| formula | space group | system | theory | result |
|---|---|---|---|---|
| tetragonal TiHfCN | P4/mmm | +0.8% uniaxial strain along [001] | PET-OMAD-S (machine-learned potential) | energy relative to the unstrained structure 1.225 meV atom⁻¹; uniaxial stress (+ tensile, − compressive) 4.379 GPa |
| trigonal HfZrTiN₃ | P3m1 | -1.5% biaxial strain in the (0001) plane | PET-OMAD-S (machine-learned potential) | cell volume per atom 10.7 A^3/atom |